## α-chromium metal(311) slab, 8.9 Å film
r²SCAN+rVV10 results
DOS within ~0.2 eV of E_F: 0.749 states/eV per atom